First-principles data

r2SCAN meta-GGA run on PtAs (P-3m1, no. 164), H at an interstitial site (H_i) finished: binding energy of an extra hydrogen atom to the host lattice = -0.46 eV, volume occupied by a single inserted H atom = 4.4 Å^3, H-induced change in net cell magnetic moment (one atom added) = 0.00 μ_B
r2SCAN+rVV10 run on GaIn3Bi2Se9 (P21/m, no. 11), without spin polarization finished: heat of formation = -0.59 eV atom⁻¹
r2SCAN meta-GGA run on calcium monoaluminate (CaAl2O4) (Cmcm, no. 63), (130) surface finished: surface energy γ = 0.91 J/m²
r2SCAN meta-GGA run on Be32AsSe31 (P-43m, no. 215) finished: total magnetic moment per atom = 0.00 μB/atom
r2SCAN meta-GGA run on Ho4Sb3 (I-43d) finished: heat of formation = -1.15 eV atom⁻¹
r2SCAN meta-GGA run on SnCa2Ge2 (P4/mbm, no. 127), (211) surface finished: E_vac − E_F = 3.66 eV
r2SCAN+rVV10 run on V2O3(OH)2 (C2/m) finished: shear modulus G = 32 GPa, E = 84 GPa
r2SCAN meta-GGA run on Nb15NaN16 (Fmm2, no. 42) finished: volume = 10.7 Å3/atom
r2SCAN+U run on O3-lithium iron dioxide finished: mass per unit volume = 4.30 g/cm³, energy above the lowest-energy combination of other phases = 27 meV atom⁻¹ [lab value: LiFeO2 (cubic, Fm-3m): density = 4.368 g/cm³ (single crystal)]
r2SCAN meta-GGA run on Cu2InBSe4 (I-4) finished: volume = 20.6 Å3/atom
r2SCAN meta-GGA run on Sn5Se7 (P21/m, no. 11) finished: heat of formation = -0.42 eV atom⁻¹
HSE06 hybrid DFT run on KNaZnAs2O7 (P21/c) finished: calculated VBM–CBM gap = 5.06 eV
HSE06 hybrid DFT run on PdHf6Mo11O48 (Cm) finished: calculated direct band gap = 2.36 eV
r2SCAN+rVV10 run on ZrHf3O8 (I-42m, no. 121) finished: mass per unit volume = 9.46 g/cm³, energy above the lowest-energy combination of other phases = 37 meV atom⁻¹, cohesive energy per atom = 7.88 eV atom⁻¹
r2SCAN meta-GGA run on Cu7Ge3 (C2/m, no. 12), (001) surface finished: E_vac − E_F = 4.73 eV
revTPSS run on Pd3Co4 (I4/mmm, no. 139) finished: volume = 12.3 Å3/atom
r2SCAN+rVV10 run on Sc6O (P-31m), (11-21) surface finished: surface energy γ = 1.41 J/m²
r2SCAN meta-GGA run on CuGeAsS (I212121, no. 24) finished: total magnetic moment per atom = 0.00 μB/atom
the study of a defect (r2SCAN+rVV10, against HSE06's band edges) run on In4Cu3AgTe8 (P1, no. 1), Se at an interstitial site (Se_i) finished: defect formation energy for a midgap Fermi level, minimized over the allowed atomic chemical potentials = 1.64 eV, interstitial formation energy at mid-gap (elemental reference) = 1.23 eV
r2SCAN+rVV10 run on ZrTi6Sn4 (R-3m) (remark: the magnetic order is undecided) finished: total magnetic moment per atom = 0.00 μB/atom
r2SCAN meta-GGA run on InFe3Ge2 (P6/mmm, no. 191) finished: max. atomic moment = 2.34 μ_B, spontaneous magnetization = 0.00 T, magnitude of the spin polarization at the Fermi level = 0.00 %, FM stabilisation energy against the most favourable competing order = -42 meV per magnetic atom
r2SCAN meta-GGA run on Zr3N2 (R-3c) finished: E_surf for the lowest-energy termination of the most easily formed face in the N-rich limit = 1.93 J/m²
r2SCAN meta-GGA run on Zr8C4O3 (C2/m, no. 12) finished: shear modulus G = 125 GPa, E = 311 GPa
r2SCAN meta-GGA run on CuLa3GeS7 (P63, no. 173), (10-12) surface (remark: may be polar) finished: surface energy γ = 0.72 J/m²